We ran r2SCAN+rVV10 on a top Zr atom (originally bonded to 6 O) carrying 2 SCH3 (the surface has 2 H on its O atoms) on unmodified (1̄11) face of monoclinic-phase ZrO₂ (1.33 nm² cell) (remark: a state may be metastable) and found that its Bader charge of the Zr atom is 2.58 e, its total ligand charge by Bader partitioning is -1.19 e, its Zr atom outward displacement is 0.05 angstrom, its shortest bond length between the Zr atom and the surface is 2.09 angstrom and its number of bonds still linking the Zr atom to the surface is 5.